According to PBEsol, a neutral missing silver atom (VAg) (site 5 of 8) in Ag₁₂Sn₃Sb (space group Pmm2, #25) (pure-element reservoirs, 32-atom supercell) has an E_f of 0.4 eV.